## oxygen adlayer formed by exposing Ru(0001) to 2 langmuirs of O2 at 200 K
kinetic Monte Carlo on BEEF-vdW (VASP) results
oxygen coverage: 0.52 ML